Computed values

Calculations on CrMo2V (F-43m, No. 216) with r2SCAN yield a net magnetic moment μ of 0.14 μB/atom. With DFT (HSE06), we obtain for CuMnC2O6 (P21/c, No. 14) a HSE06 generalized Kohn–Sham gap underlying the G₀W₀ calculation of 2.92 eV. Calculations on the (100) Be2SiC2 surface (P-4m2, No. 115) with r2SCAN+rVV10 yield a specific surface energy of 2.14 J/m². With r2SCAN+rVV10, we obtain for Co2Y2Se5 (Cm, No. 8) a calculated minimum direct energy gap of 0.98 eV. With r2SCAN+U, we obtain for Tc8Mn3Cu3Ca2O24 (Pm-3, No. 200) (remark: the magnetic order is undecided) a highest magnetic moment on any atom of 4.08 μB, a spontaneous magnetization of 0.16 T and an energy change from FM to the most stable non-FM ordering of -177 meV per magnetic atom. With r2SCAN, we obtain for HfNbNi2 (Pm) a crystal density of 11.01 g/cc, a formation energy with respect to competing phases of 53 meV per atom, a cohesive energy (E_coh) of 5.85 eV atom⁻¹ and a total DOS at the Fermi energy of 0.81 per eV per atom. Calculations on InCu3O6 (P-3m1, No. 164) with r2SCAN yield a calculated minimum direct energy gap of 0.84 eV. Calculations on SiSe3 (C2/m) with r2SCAN+rVV10 yield a crystal density of 3.82 g/cc, a formation energy with respect to competing phases of 71 meV per atom and a cohesive energy (E_coh) of 3.54 eV atom⁻¹. With r2SCAN+U, we obtain for VMg4O5 (I4/m, No. 87) a calculated energy band gap of 2.55 eV. With r2SCAN+U, we obtain for Cr2PbBaO5 (P-1, No. 2) a volume of 15.0 Å^3/atom. With HSE06, we obtain for HgAs4 (P21/c, No. 14) a calculated energy band gap of 0.54 eV. Calculations on CrMnK3O8 (R3m, No. 160) with r2SCAN+rVV10 yield a volume of 15.1 Å^3/atom. With r2SCAN, we obtain for TaNbOs6C2 (P4/mmm) a net magnetic moment μ of 0.00 μB/atom. With PBEsol, we obtain for Na2In3Bi3 (P3m1) a bulk modulus of 26 GPa. Calculations on NbAg2O3 (Pma2, No. 28) with r2SCAN yield a calculated energy band gap of 0.00 eV. Calculations on Ru2InSb5 (P21/c) with r2SCAN+rVV10 yield an E_f of -0.21 eV atom⁻¹. Calculations on Ba2LuO5 (P2) with r2SCAN yield a crystal density of 6.40 g/cc, a formation energy with respect to competing phases of 78 meV per atom and a cohesive energy (E_coh) of 5.49 eV atom⁻¹. Calculations on LuNa3Br6 (C2/m, No. 12) (no spin) with r2SCAN+rVV10 yield an E_f of -1.90 eV atom⁻¹. Calculations on CrWZr2B2N2 (Amm2, No. 38) with r2SCAN yield an E_f of -1.16 eV atom⁻¹. With r2SCAN, we obtain for TiHfAg4O6 (P1, No. 1) (no spin) a volume of 14.0 Å^3/atom. Calculations on MoTiGe2 (Pbam, No. 55) (no spin) with r2SCAN yield a volume of 16.0 Å^3/atom. With r2SCAN+rVV10, we obtain for MgSb4Te4 (R-3m) an E_f of -0.27 eV atom⁻¹. Calculations on HfGeAs2 (R-3m) with r2SCAN+rVV10 yield a volume of 20.4 Å^3/atom. With r2SCAN, we obtain for PdMn3 (P-4m2, No. 115) a shear modulus of elasticity of 47 GPa and an elastic modulus (E) of 123 GPa.